First-principles data

According to r²SCAN, GeTe$_2$O$_6$ in C2/c has a density of states effective mass for electrons of 5.6 m₀, an effective density of states in the conduction band at 300 K of 3.3e+20 cm⁻³, an energy separation between the two lowest conduction bands of 0.00 eV, a m$_h$* of 3.5 m₀, a density-of-states mass m$_d$* for holes of 3.7 m₀ and an effective DOS N$_v$ (T = 300 K) of 1.8e+20 cm⁻³.
According to r2SCAN+rVV10, C18H20CuN2O10S2 in P-1 has a density of states effective mass for electrons of 16 m₀, an effective density of states in the conduction band at 300 K of 1.7e+21 cm⁻³, a ΔE to next CB (same spin) of 0.17 eV, an absolute energy difference between the majority- and minority-spin conduction band edges of 0.15 eV, a density-of-states mass m$_d$* for holes of 17 m₀ and an effective DOS N$_v$ (T = 300 K) of 1.7e+21 cm⁻³.
According to r2SCAN+rVV10, Rb2LiLuCl6 in Fm-3m has a density of states effective mass for electrons of 3.2 m₀, an effective density of states in the conduction band at 300 K of 1.5e+20 cm⁻³, an energy separation between the two lowest conduction bands of 0.00 eV, a m$_h$* of 2.0 m₀, a density-of-states mass m$_d$* for holes of 7.7 m₀ and an effective DOS N$_v$ (T = 300 K) of 5.4e+20 cm⁻³.
According to r2SCAN+rVV10, HoLa$_2$Tl$_3$Se$_6$ in C2/m has a density of states effective mass for electrons of 1.5 m₀, an effective density of states in the conduction band at 300 K of 4.6e+19 cm⁻³, an energy separation between the two lowest conduction bands of 0.23 eV, a m$_h$* of 0.34 m₀, a density-of-states mass m$_d$* for holes of 0.35 m₀ and an effective DOS N$_v$ (T = 300 K) of 5.2e+18 cm⁻³.
According to r2SCAN+rVV10, ZrAgNaCl$_6$ in P-31c has a density of states effective mass for electrons of 11 m₀, an effective density of states in the conduction band at 300 K of 9.6e+20 cm⁻³, an energy separation between the two lowest conduction bands of 0.00 eV, a m$_h$* of 16 m₀, a density-of-states mass m$_d$* for holes of 20 m₀ and an effective DOS N$_v$ (T = 300 K) of 2.3e+21 cm⁻³.
According to r²SCAN, YNb2O5N in P1 has a density of states effective mass for electrons of 9.8 m₀, an effective density of states in the conduction band at 300 K of 7.7e+20 cm⁻³, an energy separation between the two lowest conduction bands of 0.01 eV, a m$_h$* of 6.6 m₀, a density-of-states mass m$_d$* for holes of 4.9 m₀ and an effective DOS N$_v$ (T = 300 K) of 2.8e+20 cm⁻³.
According to r2SCAN+rVV10, ThGaLiCl$_6$ in P-31c has a density of states effective mass for electrons of 31 m₀, an effective density of states in the conduction band at 300 K of 4.2e+21 cm⁻³, an energy separation between the two lowest conduction bands of 0.00 eV, a m$_h$* of 0.98 m₀, a density-of-states mass m$_d$* for holes of 0.93 m₀ and an effective DOS N$_v$ (T = 300 K) of 2.3e+19 cm⁻³.
According to r2SCAN+rVV10, ordered Cs$_{1.5}$K$_{0.5}$AuH$_3$ in P-3m1 has a density of states effective mass for electrons of 2.2 m₀, an effective density of states in the conduction band at 300 K of 8e+19 cm⁻³, an energy separation between the two lowest conduction bands of 0.26 eV, a m$_h$* of 0.94 m₀, a density-of-states mass m$_d$* for holes of 1.4 m₀ and an effective DOS N$_v$ (T = 300 K) of 4.2e+19 cm⁻³.
At the r2SCAN+rVV10 level, PbSr$_5$S$_6$ in C2/m shows a density of states effective mass for electrons of 1.0 m₀, an effective density of states in the conduction band at 300 K of 2.6e+19 cm⁻³, an energy separation between the two lowest conduction bands of 0.57 eV, a m$_h$* of 3.6 m₀, a density-of-states mass m$_d$* for holes of 5.3 m₀ and an effective DOS N$_v$ (T = 300 K) of 3e+20 cm⁻³.
According to r²SCAN, Ga$_2$SrAs$_2$ in P2/m has a density of states effective mass for electrons of 0.16 m₀, an effective density of states in the conduction band at 300 K of 1.6e+18 cm⁻³, an energy separation between the two lowest conduction bands of 0.17 eV, a m$_h$* of 0.39 m₀, a density-of-states mass m$_d$* for holes of 0.52 m₀ and an effective DOS N$_v$ (T = 300 K) of 9.4e+18 cm⁻³.
At the r²SCAN level, K$_2$PoO$_6$H$_6$ in R-3 shows a density of states effective mass for electrons of 1.7 m₀, an effective density of states in the conduction band at 300 K of 5.7e+19 cm⁻³, an energy separation between the two lowest conduction bands of 0.79 eV, a m$_h$* of 2.0 m₀, a density-of-states mass m$_d$* for holes of 2.5 m₀ and an effective DOS N$_v$ (T = 300 K) of 1e+20 cm⁻³.
According to r²SCAN, Cu$_4$Dy$_4$K$_2$Se$_9$ in C2/m has a density of states effective mass for electrons of 1.1 m₀, an effective density of states in the conduction band at 300 K of 3e+19 cm⁻³, an energy separation between the two lowest conduction bands of 0.54 eV, a m$_h$* of 0.75 m₀, a density-of-states mass m$_d$* for holes of 0.98 m₀ and an effective DOS N$_v$ (T = 300 K) of 2.4e+19 cm⁻³.
At the r2SCAN+rVV10 level, C$_{13}$H$_{16}$N$_2$O$_3$Pd in P-1 shows a density of states effective mass for electrons of 6.8 m₀, an effective density of states in the conduction band at 300 K of 4.5e+20 cm⁻³, an energy separation between the two lowest conduction bands of 0.02 eV, a m$_h$* of 7.4 m₀, a density-of-states mass m$_d$* for holes of 5.2 m₀ and an effective DOS N$_v$ (T = 300 K) of 3e+20 cm⁻³.
At the r²SCAN level, TaGa$_2$SbO$_8$ in Cmmm shows a density of states effective mass for electrons of 0.83 m₀, an effective density of states in the conduction band at 300 K of 1.9e+19 cm⁻³, an energy separation between the two lowest conduction bands of 1.38 eV, a m$_h$* of 1.7 m₀, a density-of-states mass m$_d$* for holes of 1.6 m₀ and an effective DOS N$_v$ (T = 300 K) of 5.3e+19 cm⁻³.
According to r2SCAN+rVV10, C3H4N8O4 in P-1 has a density of states effective mass for electrons of 7.1 m₀, an effective density of states in the conduction band at 300 K of 4.8e+20 cm⁻³, an energy separation between the two lowest conduction bands of 0.04 eV, a m$_h$* of 31 m₀, a density-of-states mass m$_d$* for holes of 17 m₀ and an effective DOS N$_v$ (T = 300 K) of 1.8e+21 cm⁻³.
At the r²SCAN level, potassium tetrafluoroiodate in I4/mcm shows a density of states effective mass for electrons of 1.0 m₀, an effective density of states in the conduction band at 300 K of 2.6e+19 cm⁻³, an energy separation between the two lowest conduction bands of 0.39 eV and an energy separation between the two highest valence bands of 0.00 eV.
According to r2SCAN+U, PtFeAcO$_6$ in P312 has a density of states effective mass for electrons of 18 m₀, an effective density of states in the conduction band at 300 K of 1.9e+21 cm⁻³, a ΔE to next CB (same spin) of 0.02 eV, a m$_h$* of 2.6 m₀, a density-of-states mass m$_d$* for holes of 3.7 m₀ and an effective DOS N$_v$ (T = 300 K) of 1.8e+20 cm⁻³.
According to r²SCAN, KSbTeO$_6$ in P312 has a density of states effective mass for electrons of 0.55 m₀, an effective density of states in the conduction band at 300 K of 1e+19 cm⁻³, an energy separation between the two lowest conduction bands of 2.71 eV, a m$_h$* of 9.9 m₀, a density-of-states mass m$_d$* for holes of 14 m₀ and an effective DOS N$_v$ (T = 300 K) of 1.4e+21 cm⁻³.
At the r2SCAN+U level, CrMnCsF$_6$ in P312 shows a density of states effective mass for electrons of 12 m₀, an effective density of states in the conduction band at 300 K of 1e+21 cm⁻³, a ΔE to next CB (same spin) of 0.03 eV, an absolute energy difference between the majority- and minority-spin conduction band edges of 0.93 eV, a density-of-states mass m$_d$* for holes of 25 m₀ and an effective DOS N$_v$ (T = 300 K) of 3.2e+21 cm⁻³.
According to r2SCAN+U, VTiO$_4$ in I4$_1$md has a density of states effective mass for electrons of 6.7 m₀, an effective density of states in the conduction band at 300 K of 4.4e+20 cm⁻³, a ΔE to next CB (same spin) of 0.00 eV, an absolute energy difference between the majority- and minority-spin conduction band edges of 0.70 eV, a m$_h$* of 2.0 m₀ and a density-of-states mass m$_d$* for holes of 5.6 m₀.
According to r2SCAN+rVV10, InMgNaCl$_6$ in P-31c has a density of states effective mass for electrons of 0.79 m₀, an effective density of states in the conduction band at 300 K of 1.8e+19 cm⁻³, an energy separation between the two lowest conduction bands of 0.15 eV, a m$_h$* of 5.6 m₀, a density-of-states mass m$_d$* for holes of 15 m₀ and an effective DOS N$_v$ (T = 300 K) of 1.4e+21 cm⁻³.
According to r²SCAN, MgTlNaF$_6$ in P4$_2$nm has a density of states effective mass for electrons of 0.73 m₀, an effective density of states in the conduction band at 300 K of 1.6e+19 cm⁻³, an energy separation between the two lowest conduction bands of 0.70 eV, a m$_h$* of 6.8 m₀, a density-of-states mass m$_d$* for holes of 19 m₀ and an effective DOS N$_v$ (T = 300 K) of 2.1e+21 cm⁻³.
According to r2SCAN+rVV10, ZnTlNaCl$_4$ in P2$_1$/m has a density of states effective mass for electrons of 2.2 m₀, an effective density of states in the conduction band at 300 K of 8.2e+19 cm⁻³, an energy separation between the two lowest conduction bands of 0.00 eV, a m$_h$* of 1.2 m₀, a density-of-states mass m$_d$* for holes of 2.1 m₀ and an effective DOS N$_v$ (T = 300 K) of 7.7e+19 cm⁻³.
At the r²SCAN level, In2W3O12 in Pbcn shows a density of states effective mass for electrons of 7.7 m₀, an effective density of states in the conduction band at 300 K of 5.4e+20 cm⁻³, an energy separation between the two lowest conduction bands of 0.00 eV, a m$_h$* of 8.9 m₀, a density-of-states mass m$_d$* for holes of 6.1 m₀ and an effective DOS N$_v$ (T = 300 K) of 3.8e+20 cm⁻³.